| Crystal | Symmetry | System | Functional | Remark | Result |
|---|---|---|---|---|---|
| first intermediate in the aqueous cleavage of the Ti-N bond of Ti(OOH)(OH)2-NHTi(OH)3 (a cluster model of titanium nitride in peroxide) by HF2⁻ | - | 3 further explicit waters, etchant at 1 mol/L, a path on which the metal first binds the new group; at this point: with the bond whole and a new group other than water on the metal | B3LYP-D4/C-PCM | - | Ti–N_LG distance (LG: leaving group) 2.159 Å; interatomic distance between Ti and F in the new bond 1.900 Å; angle θ between the newly formed bond and the bond to the leaving group (LG) 140 ° |
| HfO2, polar orthorhombic phase (Pca21) | - | biaxially strained (-1%) (001) film, monodomain state, direction 1 the long axis and direction 3 the polar axis, with P measured from fluorite | r2SCAN+rVV10 | not checked against measurements | d33,f along the film normal -2.62 pm/V |
| bare Ru(0001) surface | - | reaction OctPO3H2 → C8H18O3P* + H* (by O-H scission; OctPO3H2 = octylphosphonic acid), 1.57 nm² periodic slab, gas held at 10 Pa | transition-state theory on rev-vdW-DF2//r2SCAN+rVV10 | this method missed its lab check on sticking probabilities; crowded by its periodic images | log10 of the net rate per site in s⁻¹ at 150 °C, ignoring competing reactions 4.3; log10 of the net rate per site in s⁻¹ at 250 °C, ignoring competing reactions 4.2; log10 of the net rate per site in s⁻¹ at 350 °C, ignoring competing reactions 4.2; log10 of the net rate per site in s⁻¹ at 450 °C, ignoring competing reactions 4.1 |
| AsPd2 | P-62m, #189 | r2SCAN lattice parameters and atomic positions | DFT (PBEsol) | - | areal ballistic conductance for transport normal to the (0001) plane 0.515 ×10¹⁵ S/m²; areal ballistic conductance for transport normal to the (10-10) plane 0.529 ×10¹⁵ S/m²; areal ballistic conductance for transport normal to the (11-20) plane 0.528 ×10¹⁵ S/m²; areal ballistic conductance for transport normal to the (10-11) plane 0.516 ×10¹⁵ S/m² |